First-principles data

chalcopyrite MgSnAs$_{2}$ [I$\bar{4}$2d, #122]
functional: r2SCAN+rVV10
net spin moment: 0.00 μB/atom

Co2O3 [R-3c]
functional: HSE
calculated direct gap E$_{g}$^dir: 3.74 eV

V$_{3}$Mn$_{2}$C$_{4}$ [P$\bar{3}$m1, #164], (01$\bar{1}$3)-oriented surface
functional: r²SCAN
E$_{surf}$: 1.55 J m⁻²

rock-salt AgBr [Fm$\bar{3}$m, #225], (311)-oriented surface
functional: r²SCAN
E$_{surf}$: 0.22 J m⁻²

NaMnO2 [I41/amd]
functional: r2SCAN+U
calculated E$_{gap}$: 1.87 eV

TiW [Fd$\bar{3}$m, #227], (331)-oriented surface
functional: r2SCAN+rVV10
vacuum work function: 4.05 eV

XeBr$_{2}$ [P2$_{1}$/c, #14]
functional: r2SCAN+rVV10
calculated direct gap E$_{g}$^dir: 1.77 eV

SrHfSe$_{3}$ [Cmcm, #63]
functional: r2SCAN+rVV10
calculated direct gap E$_{g}$^dir: 1.01 eV

WBC [Pnma, #62]
functional: r²SCAN
shear modulus: 198.6 GPa
Young's modulus (Y): 486 GPa

ScInF₆ [No. 148]
functional: r²SCAN
volume per atom: 15.3 Å³/atom

Nb3NiSi2 [P21/m]
functional: r²SCAN
ΔE$_{f}$: -0.65 eV/atom

Y$_{2}$Fe$_{3}$RhGe$_{4}$ [Ibam, #72]
functional: r²SCAN
ΔE$_{f}$: -0.55 eV/atom